Relaxed structures from a DFT study of C on As's site next to interstitial H in AlAs (F-43m)

They can include metastable forms, forms that only their symmetry keeps from distorting, and reference structures, such as a clean host or a free molecule. Many lattices were held, and may come from another functional. Learned potentials proposed many of the starting structures, and made any amorphous part.

A supercell with the defect (108 Al, 107 As, 1 C and 1 H atoms, charge -2), relaxed in r2SCAN:
217
Lattice="0 0 17.0359 0 17.0361 0 -17.0361 0 0" pbc="T T T"
Al -14.197 2.835 -0.001
Al -0.005 5.678 0
Al -8.514 8.519 -0.001
Al -11.356 11.361 -0.002
As -15.62 1.418 1.421
As -9.933 1.416 1.422
As -4.262 1.417 1.42
As -12.777 4.258 1.42
As -7.095 4.255 1.42
As -1.424 4.259 1.421
As -15.617 7.098 1.42
As -9.937 7.098 1.42
As -4.26 7.098 1.42
As -12.777 9.939 1.419
As -7.096 9.941 1.419
As -1.424 9.938 1.418
As -15.62 12.779 1.418
As -9.933 12.781 1.418
As -4.262 12.779 1.419
As -12.772 15.616 1.419
As -7.101 15.616 1.42
As -1.424 15.616 1.419
Al -11.356 2.835 2.841
Al -0.011 2.833 2.847
Al -14.199 5.676 2.842
Al -8.514 5.677 2.841
Al -11.356 8.52 2.841
Al -0.005 8.518 2.84
Al -14.198 11.361 2.84
Al -8.51 11.365 2.847
Al -2.844 11.359 2.842
Al -5.676 14.205 2.848
Al -0.007 14.198 2.844
Al -14.203 17.031 2.845
Al -8.508 -0.001 2.854
Al -5.677 2.832 2.852
Al -2.848 5.664 2.854
Al -5.675 8.529 2.851
Al -11.344 14.202 2.851
Al -2.847 17.029 2.851
As -12.779 1.417 4.262
As -7.087 1.41 4.275
As -1.431 1.421 4.266
As -4.251 4.23 4.288
As -15.62 4.257 4.261
As -9.936 4.257 4.261
As -12.777 7.098 4.26
As -7.095 7.098 4.263
As -1.424 7.097 4.259
As -15.617 9.938 4.259
As -9.936 9.94 4.261
As -4.269 9.964 4.285
As -12.775 12.78 4.261
As -7.095 12.783 4.27
As -1.424 12.773 4.258
As -15.629 15.619 4.27
As -9.917 15.611 4.285
As -4.268 15.619 4.27
Al -5.645 0.024 5.746
Al -14.208 2.829 5.688
Al -8.51 2.835 5.683
Al -11.356 5.676 5.683
Al -5.677 5.666 5.686
Al -0.011 5.671 5.685
Al -14.197 8.519 5.683
Al -8.51 8.525 5.686
Al -2.843 8.521 5.681
Al -11.35 11.365 5.687
Al -5.663 11.417 5.738
Al 0 11.363 5.684
Al -14.207 14.193 5.686
Al -8.467 14.215 5.732
Al -2.846 14.188 5.693
Al -11.355 17.033 5.687
Al -0.047 17.021 5.706
Al -2.878 2.762 5.756
As -15.634 1.414 7.103
As -9.934 1.416 7.102
As -7.087 4.243 7.107
As -12.779 4.256 7.1
As -1.431 4.252 7.097
As -15.62 7.097 7.1
As -9.932 7.096 7.102
As -4.262 7.098 7.101
As -12.775 9.939 7.101
As -7.095 9.948 7.104
As -1.424 9.937 7.094
As -15.626 12.785 7.105
As -9.929 12.784 7.105
As -12.783 15.617 7.102
As -1.48 15.619 7.104
As -4.169 1.285 7.233
As -4.282 12.863 7.184
As -7.028 15.603 7.165
Al -8.484 0.001 8.516
Al -11.355 2.831 8.521
Al -5.645 2.772 8.494
Al -0.047 2.812 8.533
Al -14.203 5.673 8.523
Al -8.508 5.664 8.519
Al -2.847 5.667 8.525
Al -11.344 8.529 8.523
Al -5.676 8.525 8.527
Al -0.007 8.523 8.519
Al -14.207 11.365 8.514
Al -8.467 11.409 8.537
Al -2.847 11.371 8.509
Al -11.353 14.204 8.525
Al -0.072 14.197 8.518
Al -14.222 17.024 8.53
Al -5.461 14.46 8.784
Al -2.903 16.602 8.951
As -12.783 1.415 9.937
As -1.48 1.413 9.935
As -15.629 4.248 9.935
As -9.917 4.233 9.943
As -4.268 4.248 9.935
As -12.772 7.098 9.938
As -7.101 7.098 9.938
As -1.424 7.098 9.937
As -15.629 9.95 9.94
As -4.268 9.948 9.94
As -9.917 9.963 9.933
As -12.783 12.781 9.938
As -7.029 12.843 9.925
As -1.481 12.784 9.939
As -15.656 15.617 9.937
As -9.926 15.616 9.938
C -4.362 15.615 9.939
H -1.784 15.616 9.937
As -7.028 1.353 9.951
Al -2.906 14.626 10.928
Al -5.461 16.77 11.094
Al -8.467 2.786 11.339
Al -5.676 5.67 11.349
Al -0.048 11.385 11.342
Al -14.222 14.209 11.345
Al -11.353 17.028 11.35
Al -0.072 0 11.357
Al -14.207 2.832 11.361
Al -2.846 2.825 11.366
Al -11.344 5.667 11.353
Al -0.007 5.673 11.356
Al -14.204 8.524 11.353
Al -8.509 8.532 11.357
Al -2.848 8.529 11.35
Al -11.355 11.365 11.355
Al -5.647 11.423 11.382
Al -8.485 14.194 11.36
As -4.173 12.909 12.644
As -4.282 1.334 12.691
As -7.029 15.629 12.711
As -15.626 1.412 12.769
As -9.929 1.413 12.77
As -7.095 4.248 12.771
As -12.775 4.257 12.774
As -1.424 4.26 12.781
As -15.62 7.1 12.775
As -9.933 7.1 12.774
As -4.262 7.099 12.775
As -12.779 9.941 12.775
As -1.432 9.945 12.778
As -7.088 9.952 12.769
As -15.635 12.783 12.771
As -9.935 12.78 12.774
As -12.783 15.616 12.773
As -1.481 15.615 12.769
Al -5.662 2.779 14.137
Al -2.88 11.434 14.12
Al -5.647 14.172 14.131
Al -8.467 17.017 14.145
Al -14.207 0.003 14.189
Al -2.847 0.008 14.183
Al -11.35 2.831 14.189
Al 0 2.834 14.191
Al -14.198 5.678 14.193
Al -8.51 5.671 14.189
Al -2.844 5.676 14.195
Al -11.356 8.52 14.193
Al -5.678 8.53 14.19
Al -0.012 8.526 14.19
Al -14.209 11.367 14.186
Al -8.511 11.361 14.193
Al -11.356 14.199 14.188
Al -0.048 14.212 14.168
As -12.775 1.416 15.614
As -7.095 1.414 15.606
As -1.424 1.424 15.617
As -4.269 4.233 15.59
As -15.617 4.259 15.616
As -9.936 4.257 15.614
As -12.777 7.099 15.615
As -7.096 7.098 15.613
As -1.424 7.1 15.616
As -15.62 9.94 15.614
As -9.937 9.939 15.615
As -4.252 9.966 15.588
As -12.779 12.779 15.613
As -7.088 12.785 15.601
As -1.432 12.776 15.609
As -15.629 15.614 15.604
As -9.917 15.621 15.591
As -4.269 15.614 15.606
Al -0.007 -0.001 17.031
Al -8.51 2.831 17.029
Al -2.843 2.837 17.033
Al -11.356 5.676 17.034
Al -5.675 5.667 17.025
Al -14.199 8.521 17.033
Al -2.849 8.532 17.022
Al -5.678 11.364 17.024
Al -0.012 11.364 17.028
Al -14.204 14.201 17.03
Al -8.509 14.197 17.022
Al -2.848 14.204 17.025
Al -11.344 17.031 17.025
Al -5.676 17.027 17.028
